At the GGA-PBEsol level, Sb substituting for Sn (Sb_Sn) in cadmium metastannate (R32, #155) (1 in 6) shows an a of 5.593 Å, a unit-cell parameter c of 14.44 Å, an average nearest-neighbor distance at the 6-coordinate dopant site of 2.066 Å and an atomic volume change ΔΩ/Ω_0 of 0.945 %.
At the GGA-PBE level, Ti substituting for vanadium (Ti_V) in VNiSi (F-43m, #216) (1 in 8) shows an a of 5.493 Å, an average nearest-neighbor distance at the 4-coordinate dopant site of 2.382 Å and an atomic volume change ΔΩ/Ω_0 of 0.650 %.
At the GGA-PBEsol level, Ba substituting for K (Ba_K) in KMgP (P4/nmm, #129) (1 in 8) shows an a of 4.430 Å, a unit-cell parameter c of 7.499 Å, an average nearest-neighbor distance at the 13-coordinate dopant site of 3.545 Å and an atomic volume change ΔΩ/Ω_0 of 0.378 %.
According to GGA-PBE, Gd substituting for Ce (Gd_Ce) in ceria (ceric oxide) (1 in 8) has an a of 5.465 Å, an average nearest-neighbor distance at the 8-coordinate dopant site of 2.393 Å and an atomic volume change ΔΩ/Ω_0 of 0.102 %.
According to GGA-PBEsol, Sb substituting for Ge in antifluorite Mg2Ge (Fm-3m) (1 in 8) has an a of 6.409 Å, an average nearest-neighbor distance at the 8-coordinate dopant site of 2.927 Å and an atomic volume change ΔΩ/Ω_0 of 2.301 %.
According to GGA-PBEsol, C substituting for N (next to 3 Mo and 3 Nb) in NbMoN2 (P-6m2) (6.25% C) has an a of 2.902 Å, a unit-cell parameter c of 11.30 Å, an average nearest-neighbor distance at the 6-coordinate dopant site of 2.192 Å and an atomic volume change ΔΩ/Ω_0 of 0.207 %.
According to GGA-PBEsol, Ga3AsSb2 (I-4m2, #119) has an a of 4.227 Å and a unit-cell parameter c of 17.84 Å.
At the GGA-PBEsol level, SnZn3Hf4O12 (Im-3) shows an a of 7.796 Å, a density of 8.556 g/cc, a mean nearest-neighbour distance of 2.079 Å and a mean bond length at the Zn site for 4-fold coordination of 2.033 Å.
According to r²SCAN, InAlPAs (Pmn21) has an a of 4.092 Å, a b lattice parameter of 8.164 Å, a unit-cell parameter c of 5.792 Å, a density of 4.251 g/cc, a mean nearest-neighbour distance of 2.430 Å and a mean bond length at the P site for 4-fold coordination of 2.500 Å.
According to r²SCAN, a sheet of Ti3SnS8 has an a of 7.012 Å and a z_max − z_min of the atomic positions of 2.848 Å.
According to GGA-PBE, S substituting for Br (S_Br) in aurous bromide (Fddd, #70) (under +2% of biaxial strain in the (110) plane, 25% S) has an a of 9.254 Å, a b lattice parameter of 10.14 Å, a unit-cell parameter c of 10.73 Å, an average nearest-neighbor distance at the 2-coordinate dopant site of 2.245 Å and an atomic volume change ΔΩ/Ω_0 of -2.846 %.
According to GGA-PBEsol, Sb substituting for Ge (Sb_Ge) in Sn2GeSi (Pmm2, #25) (12.5% Sb) has an a of 4.321 Å, a b lattice parameter of 4.285 Å, a unit-cell parameter c of 6.070 Å, an average nearest-neighbor distance at the 4-coordinate dopant site of 2.760 Å and an atomic volume change ΔΩ/Ω_0 of 1.810 %.